DFT-HSE06 gives a three-coordinated Si dangling-bond site (all three neighbours O) near the interface of SiO2 on a Si(110) substrate, interface model 2 (3.5 Å into the amorphous SiO2 from interface 1) (remark: one site in one model; one charge is only metastable; this method missed its lab check) a defect level (0/-1) above E_V of silicon of 1.98 eV, a trap depth below the Si conduction band, 0/-1 transition of -0.85 eV, a (0/-1) charge transition level above the a-SiO2 VBM of 5.64 eV and a conduction band minimum of amorphous SiO2 minus the (0/-1) charge transition level of 1.83 eV.
TASK gives interstitial H near the interface of Si3N4 on Si(001) (7.2 Å into the Si from interface 1, bonded to 2 Si at charge +1, bonded to 1 Si at charge -1) (remark: one site in one model; the same calculation in HSE06 missed its lab check) a defect level (+1/-1) above E_V of silicon of 0.62 eV.
DFT-HSE06 predicts that an O vacancy near the interface of a HfO2 and SiO2 bilayer on Si(001), HfO2 outermost (0.1 Å into the amorphous SiO2 from interface 1, the upper (001) face of Si against SiO2, at a site bonded to 2 Si) (remark: one site in one model; one charge is only metastable; this method missed its lab check) has a defect level (-1/-2) above E_V of silicon of 1.50 eV, a trap depth below the Si conduction band, -1/-2 transition of -0.38 eV, a (-1/-2) charge transition level above the a-SiO2 VBM of 5.45 eV, a conduction band minimum of amorphous SiO2 minus the (-1/-2) charge transition level of 2.02 eV, a (-1/-2) charge transition level above the a-HfO2 VBM of 4.70 eV and a conduction band minimum of amorphous HfO2 minus the (-1/-2) charge transition level of 0.85 eV.
TASK gives an N vacancy near the interface of Si4O5N2 on Si(001) (3.7 Å into the amorphous Si4O5N2 from interface 2, at a site bonded to 3 Si) (remark: one site in one model; one charge is only metastable; the defect moves or rebonds away from this site; the same calculation in HSE06 missed its lab check) a defect level (+1/0) above E_V of silicon of 1.72 eV and a defect level (+1/-1) above E_V of silicon of 1.25 eV.